First-principles data

Q: What does r²SCAN + Kubo-Greenwood on PBEsol geometries give for chemical (antisite) disorder in TaSi₂ (P6₂22, no. 180) (chemical long-range order 0.50 on a scale from 0 for random to 1 for ordered, stationary atoms, mean over directions) (remark: not checked against measurements; the lattice partly rebuilt itself on relaxing; a cell changed shape, which a film might not allow)?
A: The electrical resistivity in the T → 0 limit is 170 uOhm cm.

Task: estimate the r²SCAN + Kubo-Greenwood on PBEsol geometries result for random vacancies on the Al sublattice of Al₂Ca (Fd3̄m, no. 227) (5.9 defects per 100 lattice sites, i.e. 9% of the Al sublattice, static lattice, directionally averaged) (remark: not checked against measurements).
Answer: electrical resistivity in the T → 0 limit 63.6 uOhm cm and ρ_res/c (c = defect concentration) 11 μΩ cm per % of sites